Simulation summary

Task: estimate the PBE result for a 2D slab of BN (uniaxial strain of +2.4% parallel to the shortest primitive vector).
Answer: mean nearest-neighbour distance 1.450 Å, height difference Δz between the highest and lowest atoms 0.000 Å, shortest B nearest-neighbour distance 1.450 Å, largest B–ligand distance in the first coordination shell 1.471 Å and in-plane lateral strain -0.518 %

Task: estimate the PBE result for Ga₅N₄As (#160).
Answer: mean density of states in a window of roughly ±0.2 eV centred on EF 0.130 states/eV per atom

Task: estimate the PBEsol result for Hf₂WSiO₈ (#119).
Answer: enthalpy of formation -2.78 eV/atom

Task: estimate the r²SCAN result for Zr₂HfO₆ (#139) (P = 6 GPa).
Answer: lattice parameter along the a axis 3.561 Å, cell parameter along the c axis 15.11 Å, crystal density 7.922 g/cc, mean nearest-neighbour distance 2.177 Å, shortest Zr nearest-neighbour distance 2.184 Å and largest Zr–ligand distance in the first coordination shell 2.186 Å

Task: estimate the PET-OMAD-S (machine-learned potential) result for In₂Ga₃Al₃N₈ (#6) (-1.5% biaxial strain parallel to (001)).
Answer: volume 11.8 A^3/atom

Q: What does PBE give for In₂GaAl₅N₈ (#156) (+0.8% biaxial strain parallel to (0001))?
A: The harmonic average of the effective mass of holes over crystal directions is 0.790 m_0, the energy relative to the unstrained structure is 1.595 meV atom⁻¹ and the average in-plane stress (tensile positive) is 2.749 GPa.

Q: What does HSE06 give for Ba₃ZrHf₂O₉ (#123)?
A: The computed energy gap is 4.90 eV.

Task: estimate the PBE result for ScIn₂AlO₆ (#146).
Answer: lattice parameter along the a axis 5.331 Å, cell parameter along the c axis 14.25 Å, crystal density 5.646 g/cc and mean nearest-neighbour distance 2.006 Å